Calculated properties

formula; symmetry; system; method; remark; mean electron mass [electron masses]
InSbS3; C2/m; sheet, 2 layers; rVV10; -; 0.62
BeZn3S4; P-43m; -; SCAN+rVV10; -; 0.26
BaLaNO; R3m, #160; -; PBEsol; -; 0.77
Mg2ZnCdSSe3; Cm; -; PBEsol; -; 0.14
InSb3Se6; P21/m, #11; -; N12; -; 0.23
Cs2Se2SnTe2Zn; C2, #5; -; GAM; -; 0.60
GaIn5P6; C2, #5; -; PBEsol; -; 0.06
S4Se6Sn3Ti2; Cm, #8; -; rev-vdW-DF2; doubtful: the gap is so narrow that the bands may be inverted; 0.81
K2HfF6; P-62m; -; PBEsol; -; 0.61
ilmenite-type GeMgO3; -; -; WC; -; 0.33
CsCdAs; P4/nmm; -; r²SCAN; -; 0.24
BaF12Sn2Sr; R-3m, #166; -; WC; -; 0.60